Calculated properties

r2SCAN predicts that CaNbO4 (P-1) has a density of states effective mass for electrons of 4.7 m_0, an effective conduction band density of states (300 K) of 2.6e+20 cm⁻³, an E_CB2 − E_CB1 of 0.13 eV, a m_h* of 5.6 m_0, a hole DOS effective mass of 13 m_0 and a N_V (300 K) of 1.2e+21 cm⁻³.
r2SCAN gives NiIr2Zn5 (I4/mmm) a magnetic moment per atom of 0.03 μ_B/atom.
r²SCAN+rVV10 gives CdHClF2 (P21/m) an electron band mass of 0.36 m_0.
r²SCAN with spin–orbit coupling gives lanthanum diarsenide (Cc) a valence-band spin-splitting energy of 2 meV, a VB spin-splitting coefficient α of 0.09 eV Å, a conduction-band spin splitting of 4 meV and a SOC-induced spin-splitting parameter α (conduction band) of 0.11 eV Å.